Calculated properties

formula; space group; system; theory; remark; result
otherwise H-terminated Ge(110); -; band of the Ge-H stretch of GeH bonded to three Ge (2 modes per cell) at the reacting site before the step Si2H6(g) → Si2H5* + H* (at two bonded surface atoms (bare Ge and bare Ge)), 1.4 nm² per periodic cell; r2SCAN+rVV10; -; "minimum harmonic wavenumber among the band's modes 2020 cm-1; harmonic wavenumber of the highest mode in the band 2042 cm-1"
gas-phase dissociative electron attachment e⁻ + GeCl2(NMe3) → GeCl(NMe3)⁻ (as loosely held pieces) + Cl; -; -; r2SCAN-D4//ωB97X-D3(BJ); not checked against measurements; thermochemical onset at 0 K 3.68 eV
amorphous InGaO_x (In/Ga = 1/1); -; "O atom (bonded to 1 In and 2 Ga; to 2 In and 2 Ga without the defect; 2.54 Å from the defect) at an O vacancy (charge +2; the missing O was bonded to 1 In and 3 Ga; nearest metals In at 2.0 Å, Ga at 2.3 Å, Ga at 2.5 Å, Ga at 2.6 Å and Ga at 2.9 Å)"; r²SCAN; "not checked against measurements; a learned potential made the glass; without the cell's charged background, about 0.2 eV higher per unit of positive charge; with the core hole its sign may differ"; "initial-state contribution to the O 1s binding energy shift from the average over O atoms in the defect-free film 0.32 eV; initial-state O 1s core-level binding energy shift relative to the same atom in the defect-free structure 0.23 eV"
Rh₂Sb; Pnma, No. 62; relaxed using the r2SCAN functional, b the shortest axis and c the longest; HSE06 + Boltzmann transport with a constant mean free path; not checked against measurements; "transverse orbital magnetoresistance Δρ/ρ at Bλ = 100 T nm (averaged over three axes) 2.0 %; transverse orbital magnetoresistance Δρ/ρ at Bλ = 1000 T nm (averaged over three axes) 62 %; ordinary (orbital) longitudinal magnetoresistance averaged over three axes at a field–mean-free-path product of 100 T nm 0.79 %; ordinary (orbital) longitudinal magnetoresistance averaged over three axes at a field–mean-free-path product of 1000 T nm 15 %"